Simulation summary

Calculations on the (010) surface of CsRbTlBi [Imm2] (12.5 Å film) with r2SCAN+SOC (remark: doubtful: it includes the strain energy of another functional's geometry) yield a surface energy of 0.2 J/m².
Calculations on the (0001) hexagonal YZr₃ surface [P6₃/mmc] (5.2 Å slab) with mBEEF (remark: doubtful: it includes the strain energy of another functional's geometry) yield a surface energy of 1.2 J/m².
With WC, we obtain for the (110) tetragonal Ca₂PdIn surface [P4/mmm] (9.9 Å slab) (remark: doubtful: it includes the strain energy of another functional's geometry) a surface energy of 0.7 J/m².
With MACE-MPA-0 (machine-learned potential), we obtain for the (11-20) surface of NiAgCu2 [R3m] (3.9 Å film) a surface energy of 1.3 J/m².
With r2SCAN+SOC, we obtain for the (001) orthorhombic ZrPtGe surface [Pnma] (11.5 Å slab) a surface energy of 2.2 J/m².
With LDA, we obtain for the (110) surface of SrCaO2 [P4/mmm] (22.3 Å film) (remark: doubtful: it includes the strain energy of another functional's geometry) a surface energy of 0.8 J/m².
With HSE06, we obtain for the (110) tetragonal Ir₄CuAl₅ surface [P4/mmm] (4.2 Å slab) (remark: doubtful: it includes the strain energy of another functional's geometry) a surface energy of 2.2 J/m².
With SevenNet-0 (machine-learned potential), we obtain for the (100) wurtzite-derived Mg₂SbN₃ surface [Cmc2₁] (10.3 Å slab) a surface energy of 1.2 J/m².